Calculated properties

Calculations on ZrGeO4 (Cmmm) with DFT-r2SCAN yield a hole effective mass (harmonic mean over directions) of 1.709 m_0.

With DFT-PBEsol, we obtain for V3HfC2N2 (P3m1) a DOS within ~0.2 eV of EF of 0.742 states/eV per atom, a GH of 167.8 GPa, a VRH-averaged elastic modulus E of 421.6 GPa, an elastic stiffness c11 of 474.9 GPa, an elastic stiffness c12 of 101.6 GPa and an elastic stiffness c13 of 235.9 GPa.